r2SCAN meta-GGA predicts that a Cu dopant on a Ni site (next to 4 Mn and 8 Ni) in Mn2PtNi5 intermetallic (P4/mmm, no. 123) (5% Cu doping) has an average DOS within approximately ±0.4 eV of the Fermi level of 0.611 states/eV per atom, a near-EF spin polarization of -31.56 %, a net spin magnetization integrated over the cell of 43.34 Bohr magnetons and a highest spin moment of any atom of 3.736 Bohr magnetons.
GGA-PBE gives a neutral missing Hf atom (next to 1 C and 1 N) in Hf6Al2CN (C2/m, no. 12) (30-atom simulation cell) an average DOS within approximately ±0.4 eV of the Fermi level of 0.590 states/eV per atom.
GGA-PBE gives a neutral missing Te atom in titanium telluride Ti5Te4 (I4/m, no. 87) (27-atom simulation cell) an average DOS within approximately ±0.4 eV of the Fermi level of 0.978 states/eV per atom.
SCAN gives the titanium zirconium nitride TiZr2N3 (P-3m1, no. 164) an average DOS within approximately ±0.4 eV of the Fermi level of 0.349 states/eV per atom.
PW91 gives a neutral missing Ti atom in titanium molybdenum nitride TiMo3N4 (P-6m2, no. 187) (32-atom simulation cell) an average DOS within approximately ±0.4 eV of the Fermi level of 0.413 states/eV per atom.
GGA-PBEsol gives a Se dopant on a S site in shandite Ni3Sn2S2 (1 in every 8 substituted) (remark: doubtful) an average DOS within approximately ±0.4 eV of the Fermi level of 0.491 states/eV per atom.
GGA-PBEsol gives a neutral missing Ga atom (4-fold site) in NaGa4 intermetallic (I4/mmm, no. 139) (25-atom simulation cell) an average DOS within approximately ±0.4 eV of the Fermi level of 0.287 states/eV per atom.
vdW-DF2 predicts that a Fe dopant on a Co site (site 2 of 2) in lithium cobalt oxide LiCo2O4 (P2/m, no. 10) (25% Fe doping) has an average DOS within approximately ±0.4 eV of the Fermi level of 0.543 states/eV per atom, a near-EF spin polarization of -60.47 %, a net spin magnetization integrated over the cell of 2.996 Bohr magnetons and a highest spin moment of any atom of 1.895 Bohr magnetons.
GGA-PBEsol gives La2Au6SnSiAl2 (C2/m, no. 12) an average DOS within approximately ±0.4 eV of the Fermi level of 0.383 states/eV per atom.
optB88-vdW gives a neutral missing Nb atom in NbWS2Te2 (P-6m2, no. 187) (24-atom simulation cell) an average DOS within approximately ±0.4 eV of the Fermi level of 0.373 states/eV per atom.
GGA-PBE gives a neutral missing Sn atom in SnSi2Ge3 (P3m1, no. 156) (24-atom simulation cell) an average DOS within approximately ±0.4 eV of the Fermi level of 0.256 states/eV per atom.
r2SCAN+D3(BJ)-ATM gives a Ti dopant on a Sc site in scandium zinc silicide ScZnSi (P-6m2, no. 187) (8.33% Ti doping) an average DOS within approximately ±0.4 eV of the Fermi level of 0.382 states/eV per atom.
r2SCAN meta-GGA gives a neutral Al vacancy (next to 8 Al and 4 Ta) in TiWTa4Al18 (Cmmm) (48-atom cell) an average DOS within approximately ±0.4 eV of the Fermi level of 0.256 states/eV per atom.
GGA-PBEsol predicts that a neutral Pt-on-Al antisite in Mo6PtAl (Pm-3) (32-atom cell) has an average DOS within approximately ±0.4 eV of the Fermi level of 0.739 states/eV per atom.
GGA-PBEsol gives a N dopant on a C site (next to 3 Hf and 3 Nb) in titanium hafnium niobium carbide TiHfNbC3 (P3m1, no. 156) (16.7% N doping) an average DOS within approximately ±0.4 eV of the Fermi level of 0.272 states/eV per atom.
r2SCAN meta-GGA gives a Sb dopant on a Ta site in tantalum niobium nitride TaNbN (P31m, no. 157) (11.1% Sb doping) an average DOS within approximately ±0.4 eV of the Fermi level of 0.377 states/eV per atom.
r2SCAN meta-GGA gives a 2D form of HfZrV2S3Se5 an average DOS within approximately ±0.4 eV of the Fermi level of 0.326 states/eV per atom, a near-EF spin polarization of 69.16 % and a highest spin moment of any atom of 1.302 Bohr magnetons.
r2SCAN meta-GGA gives a neutral missing Ti atom (site 3 of 4) in zirconium titanium nitride ZrTi7N4 (Amm2, no. 38) (24-atom simulation cell) an average DOS within approximately ±0.4 eV of the Fermi level of 0.572 states/eV per atom.
GGA-PBEsol gives Ti2Pt6Si7Ge (P1, no. 1) (dopants on mutually distant sites) an average DOS within approximately ±0.4 eV of the Fermi level of 0.495 states/eV per atom.
r2SCAN meta-GGA predicts that a Ti dopant on a Zr site in hafnium zirconium vanadium nitride HfZrVN3 (P-3m1, no. 164) (16.7% Ti doping) (remark: doubtful: the cells may differ in a second way, such as a distortion that only some of them made, so their differences needn't come from the stated change) has an average DOS within approximately ±0.4 eV of the Fermi level of 0.449 states/eV per atom.
DFT-LDA predicts that orthorhombic TiNiSi has an average DOS within approximately ±0.4 eV of the Fermi level of 0.561 states/eV per atom.
r2SCAN meta-GGA predicts that InAl (Pm) has an average DOS within approximately ±0.4 eV of the Fermi level of 0.389 states/eV per atom.
GGA-PBE predicts that the yttrium cobalt nickel boride YCo2Ni2B (C222, no. 21) (remark: doubtful) has an average DOS within approximately ±0.4 eV of the Fermi level of 0.961 states/eV per atom, a near-EF spin polarization of -32.09 % and a highest spin moment of any atom of 0.484 Bohr magnetons.
r2SCAN meta-GGA gives a neutral missing Te atom (site 4 of 4) in zirconium molybdenum telluride ZrMoTe4 (P21/m, no. 11) (24-atom simulation cell) an average DOS within approximately ±0.4 eV of the Fermi level of 0.405 states/eV per atom.
GGA-PBE predicts that a neutral missing C atom in Ti4CN (Cmmm, no. 65) (24-atom simulation cell) has an average DOS within approximately ±0.4 eV of the Fermi level of 0.645 states/eV per atom.
r2SCAN meta-GGA gives the zirconium titanium silicide ZrTiSi4 (F222, no. 22) an average DOS within approximately ±0.4 eV of the Fermi level of 0.322 states/eV per atom.
optB86b-vdW predicts that the yttrium cobalt germanide YCo2Ge2 (I4/mmm, no. 139) has an average DOS within approximately ±0.4 eV of the Fermi level of 0.671 states/eV per atom.
GGA-PBE gives the cobalt nickel silicide CoNi3Si8 (Pm-3m, no. 221) (remark: doubtful) an average DOS within approximately ±0.4 eV of the Fermi level of 0.186 states/eV per atom.
GFN1-xTB (tight binding) predicts that Si3Ge (Cc) has an average DOS within approximately ±0.4 eV of the Fermi level of 0.183 states/eV per atom and a ΔE_mix vs. Ia-3 Si and Ia-3 Ge of -75.35 meV per atom.
GGA-PBE gives a N dopant on a C site (site 1 of 7) in Si8C7Ge (Pm, no. 6) (7.14% N doping) (remark: doubtful: the cells may differ in a second way, such as a distortion that only some of them made, so their differences needn't come from the stated change) an average DOS within approximately ±0.4 eV of the Fermi level of 0.121 states/eV per atom.
GFN1-xTB (tight binding) gives Cl substituting for S (site 1 of 4) in Mo3ReS8 (Pmm2) (6.25% Cl) an average DOS within approximately ±0.4 eV of the Fermi level of 0.268 states/eV per atom.
LAK predicts that Li8Cd4SnPd3 intermetallic (Pm-3m, no. 221) has an average DOS within approximately ±0.4 eV of the Fermi level of 0.256 states/eV per atom.